Simulation summary

compound	space group	method	result
K2Y2ZrS6	C2/m	r²SCAN+rVV10	nearest neighbours (Zr–S) 2.59 Å; nearest neighbours (Y–S) 2.73 Å; nearest neighbours (K–S) 3.15 Å
monoclinic intermetallic La<sub>4</sub>Cu<sub>2</sub>Ag<sub>5</sub>	P2/m	r²SCAN	nearest neighbours (Cu–Cu) 2.41 Å; nearest neighbours (Cu–Ag) 2.68 Å; nearest neighbours (Ag–Ag) 2.84 Å; nearest neighbours (La–Cu) 3.08 Å
monoclinic As<sub>2</sub>CuO<sub>7</sub>Zn	P2<sub>1</sub>/c	r²SCAN+U	nearest neighbours (As–O) 1.65 Å; nearest neighbours (Cu–O) 1.93 Å; nearest neighbours (Zn–O) 2.01 Å
tetragonal intermetallic Sc<sub>4</sub>Mg<sub>3</sub>Co	P4/mmm	r²SCAN	nearest neighbours (Sc–Co) 2.73 Å; nearest neighbours (Sc–Mg) 3.18 Å
monoclinic intermetallic Ca<sub>2</sub>Ir<sub>2</sub>Ga<sub>3</sub>	C2/m	r²SCAN	nearest neighbours (Ir–Ga) 2.50 Å; nearest neighbours (Ca–Ir) 2.92 Å
tetragonal intermetallic Ta<sub>2</sub>CrRu	P4/mmm	r²SCAN	nearest neighbours (Ta–Cr) 2.66 Å; nearest neighbours (Ta–Ru) 2.74 Å
tetragonal intermetallic VFe<sub>4</sub>Pt<sub>5</sub>	P4/mmm	r²SCAN	nearest neighbours (Fe–Pt) 2.68 Å; nearest neighbours (V–Pt) 2.68 Å
orthorhombic ordered CaSn<sub>0.5</sub>Ge<sub>0.5</sub>	Amm2	r²SCAN	nearest neighbours (Sn–Ge) 2.76 Å; nearest neighbours (Ca–Ge) 3.10 Å
tetragonal intermetallic V<sub>5</sub>Zn<sub>2</sub>	I4/mmm	r²SCAN	nearest neighbours (V–V) 2.55 Å; nearest neighbours (Zn–Zn) 2.62 Å
hexagonal intermetallic MoNi<sub>3</sub>Pt<sub>3</sub>	P6<sub>3</sub>/m	r²SCAN	nearest neighbours (Ni–Ni) 2.53 Å; nearest neighbours (Ni–Pt) 2.56 Å; nearest neighbours (Mo–Pt) 2.57 Å
Mg3Pd5Ag	P63/mcm	r²SCAN	nearest neighbours (Mg–Pd) 2.54 Å; nearest neighbours (Ag–Ag) 2.72 Å; nearest neighbours (Pd–Pd) 2.72 Å
rhombohedral F<sub>3</sub>O<sub>3</sub>Rb<sub>3</sub>W	R3	r²SCAN	nearest neighbours (W–O) 1.78 Å; nearest neighbours (W–F) 2.09 Å; nearest neighbours (Rb–F) 2.70 Å
MgIr6P4	P-6m2	r²SCAN	nearest neighbours (Ir–P) 2.28 Å; nearest neighbours (Mg–P) 2.90 Å
triclinic BrKS<sub>6</sub>	P-1	r²SCAN+rVV10	nearest neighbours (S–S) 2.05 Å; nearest neighbours (K–Br) 3.11 Å
monoclinic cesium americium oxide (Cs<sub>5</sub>AmO<sub>6</sub>)	C2/m	r²SCAN	nearest neighbours (Am–O) 2.02 Å; nearest neighbours (Cs–O) 2.89 Å
Ba2Ga5Al3	Ibam	r²SCAN	nearest neighbours (Ga–Al) 2.64 Å; nearest neighbours (Ga–Ga) 2.67 Å; nearest neighbours (Ba–Ga) 3.45 Å
monoclinic C<sub>7</sub>H<sub>8</sub>O<sub>2</sub>	P2<sub>1</sub>/c	r²SCAN+rVV10	nearest neighbours (C–H) 1.08 Å; nearest neighbours (C–O) 1.22 Å; nearest neighbours (C–C) 1.47 Å
tetragonal yttrium hafnium silicide (YHfSi)	P4/nmm	r²SCAN	nearest neighbours (Hf–Si) 2.85 Å; nearest neighbours (Y–Si) 3.04 Å
monoclinic bismuth copper oxide (BiCu<sub>2</sub>O<sub>3</sub>)	P2<sub>1</sub>/c	r²SCAN	nearest neighbours (Cu–O) 1.82 Å; nearest neighbours (Bi–O) 2.28 Å
tetragonal intermetallic Ni<sub>5</sub>CuAl<sub>4</sub>	P4/mmm	r²SCAN	nearest neighbours (Ni–Al) 2.43 Å; nearest neighbours (Ni–Cu) 2.45 Å
orthorhombic intermetallic LaRhIn<sub>3</sub>	Pnma	r²SCAN	nearest neighbours (Rh–In) 2.66 Å; nearest neighbours (La–In) 3.30 Å
tetragonal intermetallic Sc<sub>5</sub>Mg<sub>4</sub>Cu	P4/mmm	r²SCAN	nearest neighbours (Sc–Cu) 2.84 Å; nearest neighbours (Sc–Mg) 3.11 Å
rhombohedral PS<sub>3</sub>Sc<sub>8</sub>Se<sub>3</sub>	R-3m	r²SCAN	nearest neighbours (Sc–S) 2.55 Å; nearest neighbours (Sc–P) 2.56 Å; nearest neighbours (Sc–Se) 2.73 Å
HfO2	Pbcn	r²SCAN	nearest neighbours (Hf–O) 2.03 Å